First-principles data

an O vacancy with added 2 H near the interface of amorphous HfO2 on amorphous In3GaZn2O8, 0.5 Å into the amorphous In3GaZn2O8 from interface 1 | HSE06 (remark: one site in one model; shallow levels aren't counted; the passivant doesn't stay bonded at the defect; a nearby site is lower; a lower state of another sort isn't counted; includes a wider rearrangement of the stack) | stable charge with the Fermi level at the VBM of amorphous In3GaZn2O8: 4 e | stable charge with the Fermi level at the CBM of amorphous In3GaZn2O8: 2 e